Calculated properties

r2SCAN run on Hf5Si3 (P63/mcm, #193) finished: lattice parameter a = 7.858 Å, c = 5.488 Å; vs measured: a = 7.888, c = 5.557 Å (D8_8 hexagonal)
BEEF-vdW run on Zr10IrSb5 (C2, #5), Sc incorporated on the Zr sublattice (Sc_Zr) (site 4 of 6), sublattice concentration 1/20 finished: electronic DOS in a window of about ±0.4 eV centered on the Fermi energy = 0.849 states/eV per atom